1. pyrite-type GeN2, substitutional Au on the Ge site, 1 out of 8: HSE06 (remark: doubtful: the run may have ended in a false, metastable or unconverged electronic or spin state) calculated widest gap near the Fermi level 1.432 eV, calculated gap between filled and empty levels 0.000 eV, net spin moment of the cell 0.250 μB, largest spin moment on one atom 0.103 μB
2. PdAuCuSn2 (#156): N12 (remark: doubtful: it includes the strain energy of another functional's geometry) formation energy -0.27 eV/atom